| Formula | Space group | Theory | Result |
|---|---|---|---|
| NiSO4 | Cmcm | r2SCAN+U | average vibrational frequency of the nickel atoms 210 cm-1; average vibrational frequency of the sulfur atoms 695 cm-1; average vibrational frequency of the oxygen atoms 538 cm-1 |
| BiRhSe | P213, #198 | DFT (r2SCAN) | average vibrational frequency of the bismuth atoms 109 cm-1; average vibrational frequency of the rhodium atoms 171 cm-1; average vibrational frequency of the selenium atoms 172 cm-1 |